Computed values

formula & symmetry & functional & result \\
\hline
AlAu$_{14}$Cu & #38 & r2SCAN meta-GGA & states at Fermi level with spin-orbit coupling 0.30 per eV per atom \\
Rh$_{2}$Zr$_{3}$Hf$_{2}$ & #12 & r2SCAN meta-GGA & states at Fermi level with spin-orbit coupling 1.18 per eV per atom; cohesive energy with spin-orbit coupling 6.09 eV/atom \\
HgS & #136 & r²SCAN+rVV10 & states at Fermi level with spin-orbit coupling 0.002 per eV per atom \\
RhCo$_{2}$Ta$_{2}$ & #127 & r2SCAN meta-GGA & states at Fermi level with spin-orbit coupling 0.73 per eV per atom; cohesive energy with spin-orbit coupling 6.16 eV/atom \\
Hf4GeC2Bi & P-6m2 & r2SCAN meta-GGA & states at Fermi level with spin-orbit coupling 0.42 per eV per atom \\
La2IrPd3Ge4 & P4mm & r2SCAN meta-GGA & states at Fermi level with spin-orbit coupling 0.54 per eV per atom \\
CaLa2Au2 & P4/mbm & r2SCAN meta-GGA & states at Fermi level with spin-orbit coupling 1.20 per eV per atom \\
Sr$_{9}$Sb$_{3}$N$_{2}$ & #164 & r²SCAN+rVV10 & states at Fermi level with spin-orbit coupling 0.19 per eV per atom \\
PaRb$_{2}$O$_{4}$ & #139 & r2SCAN meta-GGA & states at Fermi level with spin-orbit coupling 0.46 per eV per atom \\
YScSb & P4/nmm & r2SCAN meta-GGA & states at Fermi level with spin-orbit coupling 0.63 per eV per atom \\
SnNi$_{3}$Y$_{4}$ & #25 & r2SCAN meta-GGA & states at Fermi level with spin-orbit coupling 0.79 per eV per atom \\
CuAg6Au5 & Immm & r2SCAN meta-GGA & states at Fermi level with spin-orbit coupling 0.27 per eV per atom \\
TaTi$_{3}$C$_{2}$ & #166 & r2SCAN meta-GGA & states at Fermi level with spin-orbit coupling 0.71 per eV per atom; cohesive energy with spin-orbit coupling 6.81 eV/atom \\
Ga$_{2}$Au$_{5}$Cu & #55 & r2SCAN meta-GGA & states at Fermi level with spin-orbit coupling 0.26 per eV per atom \\
SnCuLu & #194 & r2SCAN meta-GGA & states at Fermi level with spin-orbit coupling 0.31 per eV per atom \\
Au$_{2}$Pd$_{2}$Zr & #12 & r2SCAN meta-GGA & states at Fermi level with spin-orbit coupling 0.45 per eV per atom \\